First-principles data

Q: What does harmonic transition-state theory on RPBE//rev-vdW-DF2 give for amidinate ligand transfer to the Ru(10-15) surface (RuO(Me-amd)* → RuO* + Me-amd*) (Me-amd: N,N'-dimethylacetamidinate) (remark: the barrier may be too low, as DFT didn't follow the whole path)?
A: The log10 of the forward rate coefficient in s⁻¹ at 200 °C is 5.3, the log10 of the forward rate coefficient in s⁻¹ at 300 °C is 6.7, the log10 of the forward rate coefficient in s⁻¹ at 400 °C is 7.7 and the log10 of the reverse reaction rate per site in s⁻¹ at unit coverages and 300 °C is -1.4.